Computed values

(0001)-oriented wurtzite-phase ZnO, surface-hydroxylated to 5.6 bridging OH groups/nm², surface O atom (bonded to 2 H and Zn; donating 2 H bonds to O; 0.6 Å above the adsorbate-free surface's top heavy atom) beside reacted EtOH (split into C2H5O (on Zn) and H (on O)), adsorbed at an areal density of 0.92/nm²
functional: r2SCAN ΔSCF on r2SCAN+rVV10 geometries
remark: the slab has an unscreened polarization field; the slab's own field lowers the top's lines by roughly 0.2 eV against the substrate's; other products may be lower
O 1s binding energy (referenced to the vacuum level of the adsorbate-free surface, calibrated to one measured line): 535.46 eV
O 1s CLS relative to the substrate component: 2.18 eV
initial-state part of BE(O 1s) − BE(substrate O 1s): 0.55 eV

amorphous SiO2 with a surface OH density of 4.1 nm⁻², Mo atom (in a molecule with no bond to the surface; bonded to 12 C) of intact adsorbed Mo(C6H6)2, adsorbed at an areal density of 0.69/nm²
functional: r2SCAN ΔSCF on r2SCAN+rVV10 geometries
remark: its lab check passed, but had no case like this; one small patch, and a learned potential made the glass; the surface is metastable, as it has a lower form; its calibration, in a metal, may not carry over; less sure for a transition metal in a compound
Mo 3d5/2 binding energy (referenced to the vacuum level of the adsorbate-free surface, calibrated to one measured line): 232.64 eV

interstitial W in amorphous W36Si14N50, starting positions at the largest voids, after relaxation, mean over sites
functional: PBEsol on r2SCAN geometries
remark: the same calculation in r2SCAN missed its lab check; a learned potential made the glass; the glass settled further at some sites; other atoms move most in some hops; single hops understate the barrier to diffusion
minimum single-hop barrier: 1.87 eV
solution energy at the saddle point of the lowest-barrier hop, relative to bulk W: 2.04 eV

the gas-phase dissociation Mo(C2H4)(CO)⁺ → Mo(CO) + C2H4⁺
functional: ωB97M-V//ωB97X-D3(BJ)
remark: not checked against measurements; a ground state's spin is unsure
dissociation energy at 0 K: 5.50 eV

Cu (Fm-3m, cubic), stretched along [210], otherwise unconstrained
functional: r2SCAN
lowest phonon frequency at 7.5% tensile strain (small-supercell wavevectors, translational modes excluded, negative if imaginary): 1.59 THz

the aqueous oxidation of the Si-Si bond of Si(SiH3)2(OH)-SiH3 (a cluster model of silicon) by peracetic acid, 3 further explicit waters, etchant at 1 mol/L, multistep oxidation
functional: DLPNO-CCSD(T)/CBS//B3LYP-D4 plus ωB97M-V/SMD solvation
remark: this method missed its lab check
Δ‡G at 25 °C (greatest increase from the reactants or any preceding local minimum): 98.8 kJ mol⁻¹
log10(k_Eyring/s⁻¹) per bond at 25 °C with 1 mol/L etchant: -4.5

gaseous TiCl(OH)2, name: chlorodihydroxotitanium
functional: binary-encounter-Bethe (BEB) theory on Hartree-Fock orbitals with an ωB97M-V threshold
remark: not checked against measurements; Hartree-Fock's electronic state may differ from DFT's
Maxwellian electron-impact ionization rate coefficient at Te = 2 eV: 2.1e-16 m³/s
Maxwellian electron-impact ionization rate coefficient at Te = 3 eV: 1.7e-15 m³/s
Maxwellian electron-impact ionization rate coefficient at Te = 5 eV: 1.2e-14 m³/s
Maxwellian electron-impact ionization rate coefficient at Te = 10 eV: 6.4e-14 m³/s

RhCp(CO)2 adsorbed on Rh(211)
functional: r2SCAN+rVV10//rev-vdW-DF2
remark: the same calculation in rev-vdW-DF2 missed its lab check; a bond is so stretched that an adsorbate may be little more than its pieces; the slab's lower magnetic state isn't used
adsorption energy ΔE_ads (exothermic negative): -5.38 eV
energy of formation from Rh(s), CH4(g), H2O(g) and H2(g): 6.06 eV

gaseous MgH(iPr)⁺, doublet, cation of: hydrido(isopropyl)magnesium
functional: ωB97X-D3(BJ)
distance between the central Mg atom and a coordinating H atom: 1.656 angstrom
distance between the central Mg atom and a coordinating C atom: 2.253 angstrom
θ_C-Mg-H: 173 degrees

amorphous In-Ga-Zn-O (In:Ga:Zn = 1:1:2), O atom (bonded to 1 Ga and 2 Zn; 2.97 Å from the defect) at interstitial H (charge -1; as a hydroxyl; nearest metals Ga at 2.3 Å, Zn at 2.4 Å, Zn at 2.5 Å, Ga at 2.6 Å and In at 2.8 Å)
functional: HSE06 on r2SCAN geometries
remark: such values missed their lab check; a learned potential made the glass; metals trap two of the electrons, and in HSE06 such forms are almost never as stable as charge +1; includes a lasting rearrangement of the glass
¹⁷O quadrupole coupling constant (C_Q): 5.38 MHz

the reaction C2H2* → CHC* + H* on Al/Ni-terminated NiAl(110) precovered with 3.2 I per nm², 0.94 nm² cell
functional: rev-vdW-DF2
remark: this method missed its lab check on clean surfaces' barriers; the barrier may be too high, as the path starts above the reactants' lowest state
barrier height from the adsorbed reactant to the transition state: 1.52 eV
reverse barrier height, Eb,rev, from products at infinite separation on the surface: 0.96 eV
coverage-induced shift of the transition-state energy from its clean-surface value, both relative to the gas phase: -0.02 eV

substrate-free ZrO2 film with a thickness of 8 cation layers, cut parallel to the (101) plane of the polar Pca21 crystal, polar axis [001], clean surfaces, cell relaxed in plane, unrelaxed areas, surfaces named by the polarization before relaxation
functional: r2SCAN+rVV10
remark: not checked against measurements; the film left that phase as it relaxed, and what it became depends on the search
effective coordination number in cation layer 7, counted from the positively polarized surface: 6.3
effective coordination number in cation layer 8, counted from the positively polarized surface: 5.7

HfO2 on GaN(0001), O atom (bonded to 1 Ga at 1.83 Å and 1 Hf at 1.94 Å with an angle of 161°; 1.0 Å into the amorphous HfO2 from the interface at the Ga face (0001) of GaN) in a stack
functional: r2SCAN ΔSCF on HSE06 geometries
remark: atoms' shifts narrowly missed their lab check; one small model of the interface
EB − ⟨EB⟩ for O 1s (average taken inside the amorphous HfO2): -0.61 eV

SiH3Br_ads → SiH2Br_ads + H_ads on silicon-terminated NbSi2(10-12)
functional: RPBE//rev-vdW-DF2
remark: it probably has a faster way to split
barrier height from the adsorbed reactant to the transition state: 0.02 eV
apparent activation barrier, referenced to the gas-phase reactant: -0.21 eV

gas-phase reaction NH2CH2CH2NH2 → CH2CHNH2 + NH3
functional: RPBE//PBE0-D3(BJ)
remark: not checked against measurements
enthalpy of reaction at 298 K: -1.1 kJ mol⁻¹

Cl-covered Si(111), reaction GeCl2(g) + Cl* → GeCl3* (insertion in a surface bond) at a surface Si atom, 1.15 nm² cell
functional: transition-state theory on r2SCAN+rVV10
remark: not checked against measurements
log10 reaction rate (s⁻¹ per free site, from the gas, 1 Torr, 400 °C): -8.5
log10 reaction rate (s⁻¹ per free site, from the gas, 1 Torr, 600 °C): -6.3
log10 reaction rate (s⁻¹ per free site, from the gas, 1 Torr, 800 °C): -4.9
log10 reaction rate (s⁻¹ per free site, from the gas, 1 Torr, 1000 °C): -3.9
log10 of the rate constant (s⁻¹) for reaction from the adsorbed state at 400 °C: 0.3
log10 of the rate constant (s⁻¹) for reaction from the adsorbed state at 600 °C: 2.8

hydroxylated m-HfO2(-111) (2.3 terminal OH nm⁻², 2.3 bridging OH nm⁻²), reaction O-MoO2Cl* + H2O → O-MoO2(OH)* + HCl (co-reactant's ligand exchange; following O-H* + MoO2Cl2 → O-MoO2Cl* + HCl; the grafted Mo is bonded to two O of the surface), 1.31 nm² supercell
functional: RPBE//r2SCAN+rVV10
remark: r2SCAN+rVV10 missed its lab check on barriers; a higher saddle may lie on the way; the barrier may be largely the molecule's release from another site
transition-state energy relative to the adsorbed state: 1.51 eV
transition state energy with respect to the isolated reactants: 0.75 eV
Ea,rev (from adsorbed products): 0.44 eV

the reaction CHCHCHCHCHC* → CHCHCH* + CHCHC* on N/Ti-terminated TiN(100)
functional: rev-vdW-DF2
remark: this method missed its lab check; the saddle has no imaginary mode on a rigid slab
barrier height from the adsorbed reactant to the transition state: 1.82 eV

the reaction cyclo[CH(SiCl2)CHCHCHCH]* → cyclo[CH(SiCl)CHCHCHCH]* + Cl* on Si-terminated PtSi(011) (axes b < a < c)
functional: harmonic transition-state theory on rev-vdW-DF2
remark: this method missed its lab check on barriers
log10 k_fwd (s⁻¹) at 200 °C: 8.1
log10 k_fwd (s⁻¹) at 300 °C: 9.0
log10 k_fwd (s⁻¹) at 400 °C: 9.6
common logarithm of the rate constant of the back reaction in s⁻¹ per site, at 300 °C and unit coverages: 6.7

perovskite CaTiO3 with 1 Ga for Ti and 1 Nb for Ti in 8 formula units, lowest arrangement found, stress-free, space group P1, pseudocubic axes a ≤ b ≤ c
functional: PBEsol on r2SCAN+rVV10 geometries
remark: not checked against measurements
mean Born effective charge Z*aa of Ca: 2.42 e
⟨Z*bb⟩ of Ca: 2.47 e
mean cc component of the Born effective charge tensor of Ca: 2.46 e
mean Born effective charge Z*aa of Ti: 6.63 e
⟨Z*bb⟩ of Ti: 6.86 e
mean cc component of the Born effective charge tensor of Ti: 6.55 e

gaseous SiH2I2, name: diiodosilane
functional: ωB97M-V//ωB97X-D3(BJ)
I 5p character of the orbital vacated on vertical ionization: 99 %
root-mean-square radius of the orbital emptied on vertical ionisation: 2.5 angstrom

clean Co(0001), reaction MoCl5 → MoCl5* (between the inhibitors) at a full inhibitor layer of acetylacetone (enol) (bound by Hacac → C5H7O2* + ½ H2; 2.7 per nm²), surface cell area 1.47 nm²
functional: optB88-vdW//r2SCAN+rVV10
remark: not checked against measurements; the inhibitors move aside, over an unknown barrier; the top may be a constrained point on the way into the layer
TS energy relative to separated reactants: 0.37 eV

C (Fd-3m, cubic), under (111)[11-2] shear, all other stress components relaxed
functional: r2SCAN
normal strain εn across the shear plane at γ = 21%: 1.6 %
normal strain εn across the shear plane at γ = 24.5%: 2.0 %
normal strain εn across the shear plane at γ = 28%: 2.5 %
normal strain εn across the shear plane at γ = 31.5%: 2.9 %
normal strain εn across the shear plane at γ = 33.2%: 3.0 %

TaP (I41md), free-standing 0.6 nm diameter [100] nanowire, 6 atoms per repeat, as Ta3P3, 300 K, current along the wire
functional: PBEsol on rescaled r2SCAN geometries
remark: not checked against measurements
ballistic conductance: 5.00 G₀
ballistic conductance per unit cross-sectional area: 1.38 ×10¹⁵ S/m²
ballistic conductance per unit area relative to bulk: 27.1
ratio of electrical conductivity to that of the bulk for a common constant relaxation time: 28.8

(100) slab in vacuum with 4 cation layers cleaved from bulk α-PbO2-type TiO2 (space group Pbcn), indices defined for lattice constants 4.5, 5.5, 4.9 Å, nothing adsorbed
functional: r2SCAN+rVV10
remark: the same calculation in HSE06 missed its lab check; the k-mesh can miss a band edge
mean bulk-based ionization potential (IP) of the top and bottom surfaces: 8.19 eV

SiO2-on-Si3N4 structure, N atom (bonded to 3 Si at 1.71 to 1.79 Å; 3.1 Å from the defect's centre; 3.9 Å into the amorphous Si3N4 from the interface) at an N vacancy (charge +1; 5.8 Å into the amorphous Si3N4 from the interface) in a stack
functional: PBEsol ΔSCF on HSE06 geometries
remark: atoms' shifts narrowly missed their lab check; one small model of the interface; atoms move off their sites
final-state shift ΔEFS(N 1s) vs. the mean line inside a-Si3N4 without the defect: -0.07 eV

a stack of MoSe2, WSe2 and WSe2 (bottom to top) in AbA CaC AbA stacking, sites lettered from the bottom, anions in capitals, strained to a common lattice
functional: rev-vdW-DF2
remark: not checked against measurements
vacuum-aligned VBM (upper-side vacuum): -5.180 eV
conduction band edge Ec relative to the vacuum level on the upper side: -4.081 eV

gaseous RuF2(NH2), name: amidodifluororuthenium
functional: binary-encounter-Bethe (BEB) theory on Hartree-Fock orbitals with an ωB97M-V threshold
remark: not checked against measurements; Hartree-Fock's electronic state may differ from DFT's; a ground state's spin is unsure
70 eV total electron ionisation (EI) cross-section: 8.30 Å²
100 eV total electron ionisation (EI) cross-section: 8.68 Å²
200 eV total electron ionisation (EI) cross-section: 7.70 Å²
500 eV total electron ionisation (EI) cross-section: 4.96 Å²
1000 eV total electron ionisation (EI) cross-section: 3.13 Å²

zincblende AlAs (F-43m, cubic), defect pair of an O atom occupying an As lattice site and a C atom occupying an As lattice site, charge-state-specific ground-state geometry
functional: DD-r2SCAN
remark: the pair may not be bound; not checked against measurements
relaxation volume of the defect with charge -2, electron chemical potential at the VBM: -50.9 Å³
V_rel (q = -2, EF = CBM): -45.0 Å³
minimum dE_f/dε over defect orientations for biaxial tensile strain in the (001) plane, q = -2, EF at the VBM: 199 meV/%
maximum dE_f/dε over defect orientations for biaxial tensile strain in the (001) plane, q = -2, EF at the VBM: 380 meV/%
rate of change of the formation energy with uniaxial-stress tensile strain along [110], q = -2, Fermi energy at the valence band edge, lowest value over orientations: 47 meV/%
formation energy change per unit tensile strain under [110] uniaxial stress, highest value over orientations, q = -2, EF at the valence band maximum: 190 meV/%

hydroxyl-terminated α-Al2O3(0001), 15.3 bridging OH per nm², reaction O-AlMe2* + H2O2 → O-AlMe(OMe)* + H2O (oxidant's insertion; following O-H* + AlMe3 → O-AlMe2* + CH4; the grafted Al is bonded to one O and one OH of the surface), 1.37 nm² supercell
functional: r2SCAN+rVV10
formed Al-O bond length in the final state (FS): 1.76 angstrom
formed C-O bond length in the final state (FS): 1.40 angstrom

melt-quenched amorphous InGaZnO4 (quench rate 3 K/ps), Ga atom (bonded to 5 O; 3.11 Å from the defect) at interstitial H (charge -1; as H on metal; nearest metals Zn at 1.7 Å, In at 2.0 Å, Ga at 2.4 Å, Zn at 3.0 Å and Ga at 3.1 Å)
functional: r2SCAN
remark: such values missed their lab check; a learned potential made the glass; usually not the lowest form at this charge
⁷¹Ga C_Q: 13.4 MHz
quadrupole asymmetry parameter η: 0.23

short-circuited SrRuO3/BaTiO3/SrRuO3 (001) capacitor with a tetragonal P4mm film and SrO-terminated electrodes, 17 cation planes thick, ending in TiO2, cubic perovskite SrRuO3 strained to fit the film, abrupt single-domain model, with Al in place of all the outermost cations at its top interface, polarized toward the top interface
functional: spin-polarized r2SCAN+rVV10 on geometries relaxed without spin
remark: the same calculation in HSE06 missed its lab check; sensitive to spin
Schottky barrier for electrons ΦBn (P away from the contact): 1.15 eV
Schottky barrier for electrons ΦBn (P toward the contact): 1.55 eV
hole barrier Φh at the interface with negative bound polarization charge: 1.08 eV
hole Schottky barrier height with polarization pointing toward the interface: 0.68 eV